Computed values

crystal	functional	remark	decadic logarithm of the fraction of reactive collisions in the infinite-pressure limit at 100 °C	decadic logarithm of the fraction of reactive collisions in the infinite-pressure limit at 200 °C	decadic logarithm of the fraction of reactive collisions in the infinite-pressure limit at 300 °C	decadic logarithm of the fraction of reactive collisions in the infinite-pressure limit at 400 °C
gas-phase protolysis Ti(N(CH3)2)3Cp + CH3OH → Ti(N(CH3)2)3(CH3O) + CpH	transition-state theory with Eckart tunneling on ωB97M-V//ωB97X-D3(BJ)	this method missed its lab check on rates; part of the path wasn't followed, so the barrier may be higher	-14.8	-12.9	-11.7	-10.8